DFT results

Task: estimate the DD-r2SCANH result for Ba₄H₄IBr₃ [I4mm, no. 107].
Answer: theoretical band gap 5.12 eV

Task: estimate the RS-DDH result for B₂AlP₂As [I4̄m2, no. 119].
Answer: theoretical smallest direct gap 1.349 eV

Task: estimate the r2SCAN result for ScB3N4 [P-4m2].
Answer: volume 7.6 Å³/atom

Q: What does BLYP give for MgSc₂Zn [Fm3̄m, no. 225]?
A: The formation energy is -0.18 eV/atom.

Q: What does PET-OMat-S (machine-learned potential) give for Cs₄TlI₄Cl [I4, no. 79]?
A: The volume is 55.2 Å³/atom.

Q: What does PET-OMat-S (machine-learned potential) give for AlGa₂As₂Sb [P3m1, no. 156]?
A: The volume is 26.0 Å³/atom.

Task: estimate the r2SCAN result for NaLiTe [Pnma, no. 62].
Answer: lowest optical phonon at the zone centre (negative if imaginary) 55.65 cm⁻¹, mean electronic relative permittivity 4.785 and long-wavelength refractive index (mean over directions) 2.188

Q: What does M05 give for GeHfO₃ [R3m, no. 160]?
A: The theoretical band gap is 5.82 eV.

Task: estimate the PET-OMat-S (machine-learned potential) result for WTi2C2Si [P63/mmc].
Answer: shear modulus (Hill average) 121.0 GPa, Young's modulus (Hill average) 303.7 GPa, elastic constant C11 350.7 GPa, elastic constant C12 127.1 GPa, elastic constant C13 139.3 GPa and elastic constant C33 346.9 GPa

Q: What does PBEsol give for ZrNb5C6 [P4/mmm]?
A: The density of states within about 0.4 eV of the Fermi level is 0.354 states/eV per atom, the shear modulus (Hill average) is 209.7 GPa, the Young's modulus (Hill average) is 511.9 GPa, the elastic constant C11 is 564.4 GPa, the elastic constant C12 is 234.0 GPa and the elastic constant C13 is 113.8 GPa.

Task: estimate the r2SCAN result for CoAuCu [P3m1, no. 156] (+1% biaxial strain in the (11-20) plane).
Answer: lattice constant a 2.725 Å, lattice constant c 6.560 Å, density 12.69 g/cm³, mean distance to the nearest neighbour 2.579 Å, shortest distance from Cu to its first shell of neighbours 2.525 Å and longest distance from Cu to its first shell of neighbours 2.789 Å

Task: estimate the PBEsol result for Ga₄AsSb₃ [I4̄2m, no. 121] (remark: without LO-TO splitting).
Answer: highest zone-center phonon 240 cm-1

Q: What does r2SCAN give for Fe₃Co₄Ga [P4/mmm, no. 123]?
A: The lattice constant a is 4.013 Å, the lattice constant c is 5.695 Å, the density is 8.562 g/cm³ and the mean distance to the nearest neighbour is 2.450 Å.

Q: What does rev-vdW-DF2 give for Nb₂WTaC₄ [Cm, no. 8]?
A: The volume is 11.3 Å³/atom.

Q: What does MACE-MPA-0 (machine-learned potential) give for MgCu₃B [Amm2, no. 38]?
A: The formation energy is 0.18 eV/atom.

Q: What does r2SCAN give for Co5Li [P4/mmm]?
A: The lowest optical phonon at the zone centre (negative if imaginary) is 97.50 cm⁻¹.